DFT results

With DD-RSH-CAM with spin-orbit coupling, we obtain for Sb2Se2S [Pnma] a calculated excess of the least direct gap over the band gap by DD-RSH-CAM of 0.11 eV.
With HSE06, we obtain for Al1 B1 O4 Sn1 [Pnma, #62] a least vertical distance from the electrons' band to the next, near its edge, in HSE06, up to 5 eV of 0.00 eV.
Calculations on Lu2 Ru1 Sn2 [C2/m, #12] with r2SCAN yield a density of 9.96 g/cm³, an energy above competing phases of 50 meV/atom, a cohesive energy of 4.91 eV/atom and a states at Fermi level of 0.41 per eV per atom.
With r2SCAN+rVV10, we obtain for As1 C3 F8 N3 [C2/c, #15] a density of 2.71 g/cm³, an energy above competing phases of 111 meV/atom and a cohesive energy of 4.54 eV/atom.
With r2SCAN, we obtain for Heusler Ni2ZrIn a shear modulus of 59 GPa and a Young's modulus of 157 GPa.
Calculations on Ca2 Ga2 Ge1 O7 [Cmm2, #35] with HSE06 yield a calculated least direct gap of 4.68 eV.
With an optimally tuned hybrid (PBE-based), we obtain for Li3 N5 W2 [I41, #80] a tuned share of exact exchange at short range of 18.0 % and a spread of the Wannier function that it's tuned on of 1.69 Å².
With the study of adsorption in HSE06 (starting from r2SCAN+rVV10's structures), we obtain for Ge1 Sb1 Se1(100) surface [C2/m, #12] an adsorption energy of O by HSE06 of 1.22 eV, an adsorption energy of S by HSE06 of 1.10 eV and an adsorption energy of O less that of S by HSE06 of 0.12 eV.
With r2SCAN, we obtain for Be15 O16 V1 [P1, #1] an energy of formation of -2.8 eV/atom.
Calculations on Cu3PS4 [Pmn21] with r2SCAN yield an electronic permittivity by r2SCAN of 8.63.
With r2SCAN+rVV10, we obtain for Ag2 Ba2 Hf1 Se5 [C2/m, #12] an energy of formation of -1.5 eV/atom.
With r2SCAN, we obtain for In1 Ir1 Zn1 [P42/mmc, #131] a net moment of 0.0 μB/atom.
With r2SCAN, we obtain for In1 Si24 Ta11 [C2, #5] an energy of formation of -0.3 eV/atom.
Calculations on C1 Sn1 Ti3 [Pm-3m, #221] with r2SCAN yield an energy of formation of -0.6 eV/atom.
With r2SCAN+rVV10, we obtain for Ge1 Sc2 Te4 [Imma, #74] a calculated band gap of 0.6 eV.
With the study of doping limits (r2SCAN+rVV10, against HSE06's band edges), we obtain for SnP2S6 [R3] a n-type doping limit below the conduction-band bottom of -0.34 eV.